Task: estimate the ωB97M-V//ωB97X-D3(BJ) result for the gas-phase ion-pair formation e⁻ + Y(EtCp)2 → Y(EtCp)⁺ (rearranged) + EtCp⁻ + e⁻ (remark: not checked against measurements).
Answer: thermochemical threshold energy at 0 K 7.70 eV

Q: What does r2SCAN-D4//ωB97X-D3(BJ) give for the gas-phase dissociative electron attachment e⁻ + FeCpCl(CO) → FeCl(CO) + Cp⁻ (remark: not checked against measurements; a ground state's spin is unsure)?
A: The thermochemical threshold energy at 0 K is 0.96 eV.

Q: What does r2SCAN-D4//ωB97X-D3(BJ) give for e + C2F5CN → F + CF3CFCN+ + 2e (dissociative ionization, gas phase) (parent molecule: pentafluoropropionitrile)?
A: The thermochemical threshold energy at 0 K is 14.58 eV.

Q: What does B2GP-PLYP-D3(BJ)//ωB97X-D3(BJ) give for dissociative electron capture by HfCl(OH)3 in the gas phase giving HfCl(OH)2 + OH⁻ (remark: not checked against measurements)?
A: The thermochemical threshold energy at 0 K is 3.98 eV.